Calculated properties

Pt2Ni3B2 (space group C2/m) (at 4.5 GPa) was studied in DFT (r2SCAN), where its cell volume per atom equals 10.3 Å³ per atom.
IrRhPt4Al8 (space group P2/m) was studied in rev-vdW-DF2, where its E_form equals -1.00 eV/atom.
Sn3Ge7Si6 (space group R3m) was studied in MACE-MPA-0 (machine-learned potential), where its E_form equals 0.08 eV/atom.
Within MACE-MPA-0 (machine-learned potential), Ti2V2C3 (space group R3m) (at a pressure of 6 GPa) is found to have a cell volume per atom of 10.4 Å³ per atom.
C4H4O2 (space group P-1) (at a pressure of 4 GPa) was studied in DSH, where its calculated band gap equals 6.82 eV.
Within HISS, Cs2Na2Mg4Sb3As (space group I4mm) is found to have a cell volume per atom of 33.1 Å³ per atom.
BaSr2Ti3O9 (space group P-3m1) (+1.6% uniaxial strain along [11-20]) was studied in rigid-ion Morse (force field), where its cell volume per atom equals 12.4 Å³ per atom.
Within hybrid DFT (HSE06), Sc2InTe (space group R-3m) is found to have a lowest Γ-point phonon frequency excluding acoustic modes (imaginary reported as negative) of 102.0 cm^-1.